Calculated properties

hybrid DFT (HSE06) predicts that substitutional germanium on the phosphorus site (GeP) in Ag2KPSe4 (I-42m) (1 in 4) has a computed largest spacing between adjacent energy levels near the Fermi level of 1.097 eV and a computed energy of the lowest unoccupied state relative to the highest occupied state of 0.000 eV.